Calculated properties

thermal ALD of NiAl on Al-terminated NiAl(100) using NiCl2 followed by AlH3(N(CH3)3) (doses: 10 Pa for 2 s then 100 Pa for 10 s, with 5 s purges) was studied in a mean-field microkinetic model on optB88-vdW//rev-vdW-DF2 (worse than guessing on published processes) (remark: this model missed its lab check; growth may be false or begin too cold, as the functionals may put it too far downhill; growth from the precursor alone may be false; saturation is unsure, as dense layers rebuild the surface; unlimited, CVD-like growth from an endless supply of gas, off the film's composition, with solid C favoured; the amount may depend on the film's assumed reach; the co-reactant alone keeps depositing its own metal), where its net growth per cycle of aluminum at a deposition temperature of 400 °C equals 160000 atoms/nm² and its net growth per cycle of nickel at a deposition temperature of 400 °C equals 35 atoms/nm².
Within a mean-field microkinetic model on rev-vdW-DF2 (worse than guessing on published processes), thermal ALD of Ni2Al3 on Al-terminated Ni2Al3(10-11) from Ni(dmap)2, then Al(N(CH3)2)3, then H2 (doses: 10 Pa for 2 s then 100 Pa for 10 s then 100 Pa for 10 s, with 5 s purges, dmap: 1-dimethylamino-2-propoxide) (remark: this model missed its lab check; growth from the precursor alone may be false; the precursor already loosens a ligand as it lands; the model has no sink for the precursor's carbon, so any that stays limits growth; saturation is unsure, as dense layers rebuild the surface; growth, off the film's composition, with solid C favoured; the co-reactant alone keeps depositing its own metal; not yet steady) is found to have a net growth per cycle of aluminum at a deposition temperature of 400 °C of 0.073 atoms/nm² and a net growth per cycle of nickel at a deposition temperature of 400 °C of 0.50 atoms/nm².